Calculated properties

| formula | space group | theory | result |
|---|---|---|---|
| VFeZn2 | I4/mmm, tetragonal | r2SCAN | V local moment -1.37 μ_B; Fe local moment 2.59 μ_B |
| C9H10EuN3O9 | P-1, triclinic | r²SCAN+rVV10 | Eu local moment 5.95 μ_B |
| HfNi4Ru | F-43m | r2SCAN | Hf local moment -0.16 μ_B; Ni local moment 0.55 μ_B; Ru local moment 1.01 μ_B |
| ZrFe5Ga7 | Imm2, orthorhombic | r2SCAN | Zr local moment -0.13 μ_B |
| GdInTeO6 | P312 | r2SCAN | Gd local moment 6.88 μ_B |
| GaW4S8 | F-43m, cubic | r2SCAN | W local moment 0.15 μ_B |
| TiCo2Pd | P4/mmm, tetragonal | r2SCAN | Ti local moment -0.68 μ_B; Co local moment 1.50 μ_B |
| Ba2Sc2Mg15 | R-3m, rhombohedral | r2SCAN | Sc local moment 0.44 μ_B |
| ZrTaO4 | P21/c | r2SCAN | Zr local moment 0.07 μ_B; Ta local moment 0.16 μ_B |
| Ti2VIr | Fm-3m, cubic | r2SCAN | Ti local moment -0.11 μ_B; V local moment 1.83 μ_B; Ir local moment 0.05 μ_B |
| Tl3Mg2VF9 | P-3m1, trigonal | r²SCAN+U | V local moment 2.30 μ_B |
| KEuS2 | R-3m, rhombohedral | r²SCAN+rVV10 | Eu local moment 6.31 μ_B; S local moment -0.18 μ_B |
| La2AgMnSe5 | Cmcm, orthorhombic | r2SCAN | Ag local moment -0.04 μ_B; Mn local moment 4.06 μ_B |
| HfCo5B2 | Immm, orthorhombic | r2SCAN | Hf local moment -0.10 μ_B; B local moment -0.08 μ_B |
| HgIr(PO4)2 | C2/m, monoclinic | r2SCAN | Ir local moment 0.42 μ_B |
| MnAu2Sn6 | Immm, orthorhombic | r2SCAN | Mn local moment 3.79 μ_B |
| FeCo3 | P4/mmm, tetragonal | r2SCAN | Fe local moment 2.90 μ_B |
| Rb3CeY2S6 | C2/m | r²SCAN+rVV10 | Ce local moment 0.99 μ_B |
| MoCrPt6 | P4/mmm | r2SCAN | Mo local moment 0.85 μ_B; Cr local moment 3.42 μ_B |
| AmZrF6 | Cmme, orthorhombic | r2SCAN | Am local moment 6.32 μ_B |
| CsTl2MoBr6 | P21/c | r²SCAN+U+rVV10 | Mo local moment 2.32 μ_B |
| Na2MnScS4 | P2/m, monoclinic | r2SCAN | Mn local moment 3.82 μ_B |
| C16H14CuN8 | P2_1/c, monoclinic | r²SCAN+rVV10 | Cu local moment 0.63 μ_B |
| Na6NiF8 | Fm-3m, cubic | r²SCAN+U | Ni local moment 1.74 μ_B |
| RbBiMnCl6 | P-31c, trigonal | r²SCAN+U+rVV10 | Mn local moment 4.50 μ_B |
| FrAm2F8 | C2/m, monoclinic | r2SCAN | Am local moment 5.00 μ_B |
| Na2GaVF8 | Cmmm, orthorhombic | r²SCAN+U | V local moment 1.50 μ_B |
| KLaPuCl6 | P-31c, trigonal | r²SCAN+U | La local moment 0.06 μ_B; Pu local moment 5.43 μ_B |
| Co2Rh5Pt2 | C2/m, monoclinic | r2SCAN | Co local moment 2.28 μ_B; Pt local moment 0.30 μ_B |
| KNa4Ag3F12 | Im-3, cubic | r2SCAN | Ag local moment 0.37 μ_B; F local moment 0.07 μ_B |
| KMoH2Cl8 | P-1, triclinic | r²SCAN+U+rVV10 | Mo local moment 0.76 μ_B |
| Rb3PuCl7 | Cm, monoclinic | r²SCAN+rVV10 | Pu local moment 3.87 μ_B |